Simulation summary

Q: What does PBE give for neutral Pt on the Li site in LiPtF6 (space group No. 148) (32-atom cell, from the pure elements)?
A: The formation energy is 4.17 eV.

Q: What does SevenNet-l3i5 (machine-learned potential) give for ordered HfSi0.5Ge1.5N4 (space group No. 8)?
A: The transverse speed of sound in a polycrystal is 3.033 km/s and the elastic Debye temperature is 453.7 K.

Q: What does PBEsol give for the (001) surface plane of PdNiSi2 (space group No. 11) (5.9 Å film)?
A: The work function is 4.53 eV.

Q: What does LDA give for the neutral Sc vacancy in ordered YSc0.5Al0.5N2 (space group No. 166) (32-atom cell, from the pure elements)?
A: The formation energy is 10.46 eV.